Computed values

When a CaMg(11-20) slab (R-3m) (3.7 Å film) is calculated with PBE, the surface energy per unit area is 0.52 J/m².
When an ε-tantalum(III) nitride(10-10) slab (P-62m) (15.0 Å film) is calculated with PET-MAD-S 1.6 (machine-learned potential), the surface energy per unit area is 3.46 J/m².
We ran SevenNet-l3i5 (machine-learned potential) on the (100) surface of CdMnS2 (Pmn21) (4.1 Å film) and found that its surface energy per unit area is 0.29 J/m².
We ran optB88-vdW on an InGaPSb(11-20) slab (R3m) (8.4 Å film) (remark: doubtful: it includes the strain energy of another functional's geometry) and found that its surface energy per unit area is 0.37 J/m².